Calculated properties

| Crystal | Space group | Theory | Formation energy from the elements [eV atom⁻¹] | experiment |
|---|---|---|---|---|
| Ca3SiO5 | No. 215 | DFT (PBEsol) | -3.03 | Ca3SiO5 (phase not stated): formation enthalpy -2931 kJ/mol, or -3.375 eV/atom (298 K) |
| Ti3Zr3Si2P | No. 189 | HSE06 hybrid DFT | -1.06 | - |